Task: estimate the rev-vdW-DF2 result for Al substituting for W in free-standing monolayer 2H-WS2 (remark: such values missed their lab check).
Answer: (+1/0) thermodynamic transition level above the valence band edge -0.05 eV, donor ionization energy (+1/0) 1.92 eV, (+1/0) charge transition level relative to the vacuum level -5.98 eV, acceptor ionization energy (0/−1) 0.96 eV, (0/−1) thermodynamic transition level below the conduction band edge 0.90 eV and (0/-1) charge transition level relative to the vacuum level -4.97 eV

Q: What does HSE06 give for interstitial Mg in YAl3N4 (Cm) (an ordered alloy) (remark: a lower state may be missing; the host's gap may be too narrow; this method missed its lab check)?
A: The (+2/0) thermodynamic transition level above the valence band edge is 3.07 eV and the (+2/0) thermodynamic transition level below the conduction band edge is 0.67 eV.

Q: What does DD-RSH-CAM give for Ge on Se's site in As2Se3 (C2/m) (on the 4i site with 3 As neighbours at a mean 2.64 Å) (remark: a lower state may be missing; this method missed its lab check)?
A: The (0/−2) thermodynamic transition level above the valence band edge is 0.54 eV and the (0/−2) thermodynamic transition level below the conduction band edge is 0.40 eV.

Task: estimate the DD-r²SCAN result for the complex formed by a substitutional N impurity at the O site and Cu in an interstitial position (N(O)–Cu(i)) in quartz (silica) (P3_221, #154) (in its lowest form at each charge) (remark: not checked against measurements).
Answer: (+1/0) thermodynamic transition level above the valence band edge 5.02 eV, rate of change with pressure of ET − EV for the (+1/0) level 27 meV/GPa and linear pressure coefficient of E_CBM − ε(+1/0) 102 meV/GPa